* Y₂AuZn₃Ga₄ (C222), Ge substitutional on Ga (site 1 of 3), 1 in 12: r²SCAN energy of substitution 0.4 eV
* α-CuInSe₂, Au substitutional on Cu, 1 in 8: PBEsol+D3 energy of substitution 0.8 eV